monoclinic MgO16Si2Ti3V2 (space group #14) / r2SCAN meta-GGA / magnetic moment 0.00 μB/atom
orthorhombic O3PdSr (space group #61) / r²SCAN+rVV10 / magnetic moment 0.00 μB/atom
tetragonal HNdSe (space group #129) / r²SCAN+rVV10 (remark: 4f moments left out) / magnetic moment 0.00 μB/atom
hexagonal BeIr (space group #187) / r2SCAN meta-GGA / magnetic moment 0.00 μB/atom
monoclinic As2O3 (arsenious oxide) (space group #9) / r2SCAN meta-GGA / magnetic moment 0.00 μB/atom
monoclinic Ca2N3Sb (space group #12) / r²SCAN+rVV10 / magnetic moment 0.00 μB/atom
cubic BaKMoO6Rh (space group #216) / r2SCAN meta-GGA / magnetic moment 0.00 μB/atom
rhombohedral Hg3Pt2 (space group #167) / r2SCAN meta-GGA / magnetic moment 0.00 μB/atom
tetragonal CdCuGeLiS4 (space group #82) / HSE06+D3 / magnetic moment 0.00 μB/atom
V9Te8 (space group P3m1) / r2SCAN meta-GGA / magnetic moment 0.29 μB/atom
orthorhombic KNb2O5 (space group #62) / r2SCAN meta-GGA / magnetic moment 0.00 μB/atom
tetragonal Mn2RhTe2 (space group #115) / r2SCAN meta-GGA (remark: the magnetic order is undecided) / magnetic moment 1.79 μB/atom